compound & space group & case & method & result \\
\hline
TiNbPt2Si2 & Pmc2_1 & 1 + 1 superlattice & revTPSS & calculated VBM–CBM gap 0.00 eV \\
Hf2Ta2WRu & P4/mmm & 1 + 1 superlattice & r²SCAN & density 15.60 g cm⁻³; nearest-neighbor distance averaged over all atoms 2.786 Å; unit cell dimension a 3.250 Å; length of lattice vector c 10.11 Å; Ta–neighbour distance averaged over the 14 closest atoms 3.047 Å; Hf–neighbour distance averaged over the 14 closest atoms 3.056 Å \\